DFT results

ordered AuBr0.25Cl0.75 in Imm2, no. 44 by DFT-PBEsol → mean electronic relative permittivity 5.695, long-wavelength refractive index (mean over directions) 2.386
Cs2GeF6 in P-3m1, no. 164 by DFT-PBEsol → mean electronic relative permittivity 2.293, long-wavelength refractive index (mean over directions) 1.514, birefringence (extraordinary less ordinary index) -0.025
TiGeO4 in Cmmm by DFT-PBEsol (remark: doubtful) → mean electronic relative permittivity 5.980, long-wavelength refractive index (mean over directions) 2.445
ordered Na0.75Li0.25F in Pm-3m, no. 221 by DFT-r2SCAN → mean electronic relative permittivity 1.847, long-wavelength refractive index (mean over directions) 1.359, birefringence (extraordinary less ordinary index) 0.000
LiH2N in Fddd, no. 70 by PBE+D3(BJ) → mean electronic relative permittivity 2.743, long-wavelength refractive index (mean over directions) 1.656
ordered Mg0.2Zn0.8O in R3m, no. 160 by DFT-PBE (remark: doubtful) → mean electronic relative permittivity 4.745, long-wavelength refractive index (mean over directions) 2.178
Tl3AsSe2S in Cm, no. 8 by DFT-r2SCAN (remark: doubtful) → mean electronic relative permittivity 9.141, long-wavelength refractive index (mean over directions) 3.023
double perovskite Cs2AgSbCl6 by DFT-PBE → mean electronic relative permittivity 4.315, long-wavelength refractive index (mean over directions) 2.077, birefringence (extraordinary less ordinary index) 0.000